PdC2 (Pa-3) / SCAN+rVV10 / density of states within about 0.4 eV of the Fermi level 0.304 states/eV per atom